[DFT (r2SCAN)] amorphous In-Zn oxide (In:Zn = 1:5), Zn atom (bonded to 3 O and 1 H; to 3 O without the defect; 1.66 Å from the defect) at interstitial H (charge -1; as H on metal; nearest metals Zn at 1.6 Å, Zn at 1.7 Å, Zn at 2.4 Å, Zn at 2.5 Å and In at 3.1 Å) (remark: not checked against measurements; a learned potential made the glass; usually not the lowest form at this charge; without the cell's charged background, about 0.2 eV higher per unit of positive charge; with the core hole its sign may differ): ΔE_B(Zn 1s, initial state) with respect to the pristine-film Zn average = 0.57 eV, initial-state Zn 1s core-level binding energy shift relative to the same atom in the defect-free structure = -0.50 eV